Computed values

compound & space group & case & theory & remark & density of states within about 0.2 eV of the Fermi level [states/eV per atom] \\
\hline
NiB & Cmcm & (001) surface, 7.5 Å film & DFT-LDA & - & 0.365 \\
NbSiC$_2$(10-10) surface & P6$_3$mc, no. 186 & t$_{film}$ = 11.0 Å & r²SCAN+rVV10 & - & 0.239 \\
PtPdGeSi(010) surface & P2$_1$/m, no. 11 & t$_{film}$ = 7.2 Å & RPBE & - & 0.361 \\
PdSe2 & Pa-3 & (001) surface, 12.5 Å film & GGA-PBE & - & 0.453 \\
NbW2Mo3 & Cmm2 & (010) surface, 9.0 Å film & GGA-PBE & - & 0.849 \\
CrMnB$_8$ & C2/m, no. 12 & - & GGA-PBEsol & - & 0.165 \\
RhNiAs(100) surface & P4/nmm, no. 129 & t$_{film}$ = 7.1 Å & DFT-LDA & - & 0.613 \\
Pt$_2$S$_2$SeTe(010) surface & Cm, no. 8 & t$_{film}$ = 5.6 Å & r²SCAN & doubtful & 0.406 \\
W$_3$Mo(010) surface & Cmmm, no. 65 & t$_{film}$ = 6.7 Å & GGA-PBE & doubtful & 0.836 \\
TiSi & - & (010) film, about 10 Å thick, with Zr for the outermost Ti & DFT-LDA & - & 0.683 \\
rock salt TiN(001) surface & Fm-3m, no. 225 & t$_{film}$ = 8.4 Å & DFT-LDA & - & 0.500 \\
RuNiAl$_3$(100) surface & I4mm, no. 107 & t$_{film}$ = 7.6 Å & GGA-PBEsol & - & 0.512 \\
SrAl$_4$ & I4/mmm, no. 139 & - & PBE+D3 & - & 0.253 \\
HfTiTaN$_3$ & P3m1, no. 156 & - & r²SCAN & - & 0.359 \\
Sn(0001) surface & P6$_3$/mmc, no. 194 & H-capped slab of thickness 22.6 Å & GGA-PBE & doubtful & 0.027 \\
TiP-type HfAs & - & - & GGA-PBEsol & - & 0.273 \\